| compound | case | method | remark | log10(k/s⁻¹) from the adsorbed state at 400 °C | log10(k/s⁻¹) from the adsorbed state at 600 °C | log10(k/s⁻¹) from the adsorbed state at 800 °C | log10(k/s⁻¹) from the adsorbed state at 1000 °C |
|---|---|---|---|---|---|---|---|
| otherwise H-saturated Si(001)(2×1) | reaction SiCl2(g) → SiCl2* (addition to dangling bonds; the Si atom bridges the two sites) at the two atoms of one dimer (bare Si and bare Si), 2.36 nm² surface cell | transition-state theory on r2SCAN+rVV10 | this method missed its lab check on barriers; a lower path may exist | 6.7 | 8.0 | 8.8 | 9.4 |